Calculations on the reaction Ru(tmm)(CO)3 → Ru(tmm)(CO)2* + CO (Ru(tmm)(CO)3 = tricarbonyl(trimethylenemethane)ruthenium) at a full inhibitor layer of (tert-butyl)(dimethylamino)dimethylsilane (bound by SiMe2(tBu)(NMe2) + H* → SiC6H15* + C2H7N; 2.1 per nm²), less one molecule per cell, on a-SiO$_2$ slab with 4.1 surface OH per nm² (slab cell with a surface area of 1.45 nm²) with r2SCAN+rVV10 (remark: not checked against measurements; one patch of a glass that a learned potential made; the slab has a lower form) yield a transition-state energy (relative to the separated reactants) of 1.15 eV, an activation barrier (from the adsorbed state) of 1.81 eV, a shift of the transition-state energy by the inhibitor (inhibited less uninhibited surface, each at its best site) of 0.11 eV, a reaction energy (from the separated reactants to the adsorbed products) of 0.94 eV and a reaction energy (from the separated reactants to the separated products) of 1.14 eV.
Calculations on the reaction [C6H6N]* + W(CO)6 → [C6H6N]W(CO)5* + CO at a full inhibitor layer of aniline (bound by aniline + OH* → C6H6N* + H2O; 4.5 per nm²), less one molecule per cell, on a-Al$_2$O$_3$ slab with 7.2 surface OH per nm² (slab cell with a surface area of 1.11 nm²) with optB88-vdW//r2SCAN+rVV10 (remark: not checked against measurements; one patch of a glass that a learned potential made; the slab has a lower form) yield a transition-state energy (relative to the separated reactants) of 1.20 eV, an activation barrier (from the adsorbed state) of 1.83 eV, a reaction energy (from the separated reactants to the adsorbed products) of 0.47 eV and a reaction energy (from the separated reactants to the separated products) of 0.48 eV.
With optB88-vdW//r2SCAN+rVV10, we obtain for the reaction O-H* + Hf(OtBu)4 → O-Hf(OtBu)3* + tBuOH (Hf(OtBu)4 = tetrakis(tert-butoxo)hafnium) at a full inhibitor layer of (dimethylamino)trimethylsilane (bound by SiMe3(NMe2) + H* → SiC3H9* + C2H7N; 2.5 per nm²), less one molecule per cell, on amorphous HfO2 with 6.7 OH per nm² (1.19 nm² cell) (remark: not checked against measurements; one patch of a glass that a learned potential made) a transition-state energy (relative to the separated reactants) of -0.14 eV, a shift of the transition-state energy by the inhibitor (inhibited less uninhibited surface, each at its best site) of 1.91 eV, a reaction energy (from the separated reactants to the adsorbed products) of -0.37 eV and a reaction energy (from the separated reactants to the separated products) of -0.66 eV.
With PBE0-D3(BJ) on r2SCAN+rVV10 geometries, we obtain for the reaction Si-O + H2O → Si-OH + H-O of one molecule with one Si-O bond in Zn$_2$SiO$_4$ in non-crystalline form (single site picked for low TS energy, d(Si–O) = 1.62 Å, attacked Si coordination 4 O, leaving O coordination 1 Si + 2 Zn, angles to the bond at that O = 95°, 142°) (remark: barely checked against measurements; a learned potential made the glass; other bonds change too; probably about 0.2 eV too low, to judge by coupled cluster on molecules; the search is unsure in glasses with a metal; the attacked bond doesn't fully break; includes a lasting rearrangement of the glass) a transition-state energy (relative to the free gas and the empty glass) of -0.21 eV.
With optB88-vdW//r2SCAN+rVV10, we obtain for the reaction RuCp2 → C10H9Ru* + H* (by C-H scission; RuCp2 = bis(cyclopentadienyl)ruthenium) at a full inhibitor layer of butanal (bound by butanal → C4H7O* + ½ H2; 3.8 per nm²), less one molecule per cell, on clean Ru(0001) (slab cell with a surface area of 1.57 nm²) (remark: not checked against measurements; the inhibitors move aside, over an unknown barrier) a transition-state energy (relative to the separated reactants) of -0.43 eV, an activation barrier (from the adsorbed state) of 0.59 eV, a shift of the transition-state energy by the inhibitor (inhibited less uninhibited surface, each at its best site) of 1.13 eV and a reaction energy (from the separated reactants to the adsorbed products) of -1.25 eV.
Calculations on the reaction HfCp(NMe2)3 → C11H22HfN3* + H* (by C-H scission; HfCp(NMe2)3 = (cyclopentadienyl)tris(dimethylamido)hafnium) at a full inhibitor layer of 3-hexyne (bound by hexyne → C6H9* + ½ H2; 3.4 per nm²), less one molecule per cell, on clean W(110) (slab cell with a surface area of 1.48 nm²) with rev-vdW-DF2//r2SCAN+rVV10 (remark: not checked against measurements) yield a transition-state energy (relative to the separated reactants) of 0.10 eV, an activation barrier (from the adsorbed state) of 1.13 eV, a shift of the transition-state energy by the inhibitor (inhibited less uninhibited surface, each at its best site) of 2.77 eV and a reaction energy (from the separated reactants to the adsorbed products) of -0.37 eV.
With rev-vdW-DF2//r2SCAN+rVV10, we obtain for the reaction Ru(EtCp)2 → C14H17Ru* + H* (by C-H scission, on the surface's metal atoms; Ru(EtCp)2 = bis(ethylcyclopentadienyl)ruthenium) at a full inhibitor layer of acetylacetone (enol) (bound by Hacac → C5H7O2* + ½ H2; 3.4 per nm²), less one molecule per cell, on clean TiN(100) (slab cell with a surface area of 1.78 nm²) (remark: not checked against measurements; its electronic state is in doubt) a transition-state energy (relative to the separated reactants) of 1.64 eV, an activation barrier (from the adsorbed state) of 2.17 eV and a shift of the transition-state energy by the inhibitor (inhibited less uninhibited surface, each at its best site) of 1.15 eV.
With r2SCAN+rVV10, we obtain for the reaction Ta(NtBu)(NMe2)3 → TaC10H27N4* (in which the surface's N-Si bond parts; Ta(NtBu)(NMe2)3 = (tert-butylimido)tris(dimethylamido)tantalum) on amorphous Si3N4 with 4.3 NH2 and 4.3 NH per nm² (1.16 nm² cell) (remark: this method missed its lab check on barriers; its edge-sharing tetrahedra may be unusually reactive; one patch of a glass that a learned potential made; the slab has a lower form) a transition-state energy (relative to the separated reactants) of 0.09 eV.